Simulation summary

- alpha-AlF3 (01-12) slab with one surplus AlF3 formula unit on the surface, added Al atom (originally bonded to 5 F) carrying 2 NMe2 (the surface has 2 F fewer), surface area of 1.92 nm² per cell: r2SCAN+rVV10 Bader charge on Al 2.58 e, Q_Bader(ligands, total) -1.52 e, displacement of the Al atom away from the surface 0.08 Å, d_min(Al–surface) 1.90 Å, number of bonds anchoring the aluminum atom to the surface that remain 2
- Al_Ti in the TiN(001)/m-HfO2(010)/TiN(001) stack with 7.5 excess O per nm², at interface 1 in the electrode's terminating plane, bound to 5 N + 1 O, defect density 9.4×10¹³ per cm²: HSE06 (remark: one site in one model) net Bader charge of the Al atom 2.52 e
- amorphous Al2O3 with 7.2 F/nm², top Al atom (originally bonded to 2 O and 2 F) carrying 2 PMe3, surface area of 1.11 nm² per cell: r2SCAN+rVV10 (remark: a state may be metastable; crowded by its periodic images; one patch of a glass that a learned potential made; the surface is metastable, as it has a lower form) Bader charge on Al 2.50 e, Q_Bader(ligands, total) 0.20 e, displacement of the Al atom away from the surface 0.29 Å, d_min(Al–surface) 1.79 Å, number of bonds anchoring the aluminum atom to the surface that remain 2
- amorphous AlOF, top Al atom (originally bonded to 4 F and 2 O) carrying 1 hfac (the surface has 1 F fewer), after surface restructuring, in a cell of 1.39 nm²: r2SCAN+rVV10 (remark: a state may be metastable; one site of one small amorphous model) Bader charge on Al 2.62 e, Q_Bader(ligands, total) -0.89 e, displacement of the Al atom away from the surface -0.04 Å, d_min(Al–surface) 1.77 Å, number of bonds anchoring the aluminum atom to the surface that remain 4